compound	space group	functional	shear modulus μ [GPa]	elastic modulus (E) [GPa]	Poisson's ratio	theoretical density [g/cm^3]	inverse volume compressibility [GPa]	universal anisotropy index A^U
LaMn3Ga4O12	Im-3, no. 204	r²SCAN+U	109	280	0.28	6.31	212	0.01
BaSrZn2O2Se2	P3m1	DFT-r2SCAN	27.6	71.6	0.30	5.19	58.0	0.08
NbMnCoPt	Pmmm, no. 47	DFT-r2SCAN	93.9	242	0.29	11.9	188	0.55
TaNb4Zn	P4/mmm, no. 123	DFT-r2SCAN	47.7	131	0.37	9.87	172	0.38
NbPd6Pt2	C2/m	DFT-r2SCAN	76.2	204	0.34	13.6	211	0.72
C12H13N3O4	Cc, no. 9	r²SCAN+rVV10	5.2	14.0	0.35	1.48	13.2	6.0
Ta3GaN	Cmcm	DFT-r2SCAN	108	283	0.31	14.6	245	0.59
Rb2CaH4	I4/mmm	DFT-r2SCAN	13.3	32.4	0.21	2.41	18.9	0.18
CoAuZn5	P4/mmm, no. 123	DFT-r2SCAN	37.3	100	0.34	9.39	104	3.1
Y3NiPt2	P21/m, no. 11	DFT-r2SCAN	29.5	80.4	0.36	9.21	97.4	0.85
Sr2NiRh4As3	P-4m2, no. 115	DFT-r2SCAN	46.3	124	0.34	7.97	126	0.14
KCaBr3	Pnma	r²SCAN+rVV10	10.4	27.0	0.29	3.27	21.1	0.65
MgTaRu2	P4/mmm, no. 123	DFT-r2SCAN	93.8	240	0.28	11	179	0.29
Y3Mn2Ga9	Immm, no. 71	DFT-r2SCAN	60.2	146	0.21	6.60	83.9	0.37
IrSn2	Fm-3m, no. 225	DFT-r2SCAN	34.3	94.6	0.38	11.1	129	0.13
Mg2TiPd3	P4/mmm, no. 123	DFT-r2SCAN	25.9	71.6	0.38	7.23	101	8.1
Sc3Au2	P4/mbm, no. 127	DFT-r2SCAN	27.3	75.1	0.37	8.43	99.0	1.3
ZrNb4	C2/m, no. 12	DFT-r2SCAN	15.3	44.4	0.45	8.13	148	14
Zr3In2Al	P4/mmm	DFT-r2SCAN	57.8	146	0.26	6.98	103	0.64
Y2Rh3PdGa4	P-4m2, no. 115	DFT-r2SCAN	28.3	79.3	0.40	8.13	134	0.37
SrRh4As2	P42/mnm, no. 136	DFT-r2SCAN	64.2	170	0.32	9.19	162	0.43
ZnAlGe2As4	Fmm2, no. 42	DFT-r2SCAN	32.5	83.0	0.28	4.82	59.2	0.72
La2IrAu3Ge4	P4mm, no. 99	DFT-r2SCAN	41.5	111	0.34	11	115	0.15
CsCuAlF6	Pnma	DFT-r2SCAN	15.1	41.2	0.37	4.41	49.9	14
C6H6CdCl2N4	P21/c, no. 14	r²SCAN+rVV10	5.7	15.6	0.37	2.35	18.3	3.9
EuZrS3	Pnma, no. 62	DFT-r2SCAN	39.3	100	0.28	4.91	73.3	0.46
ordered Ba0.5Sr0.5Al2	Imm2, no. 44	DFT-r2SCAN	35.0	82.2	0.18	3.51	41.7	0.38
Sr4Pd3Ga	Pmm2	DFT-r2SCAN	16.9	44.1	0.30	5.38	36.8	0.22
Au2SnS3	Cmc21, no. 36	r²SCAN+rVV10	9.6	25.3	0.32	6.77	20.3	2.1
CaHfAu4	P4/mmm, no. 123	DFT-r2SCAN	40.7	109	0.34	14.3	113	1.5
Sc8CoAl3	P63mc, no. 186	DFT-r2SCAN	48.5	119	0.22	3.34	71.0	0.07
CaPt2ZnAl	I-4m2	DFT-r2SCAN	27.8	77.0	0.38	9.34	104	0.26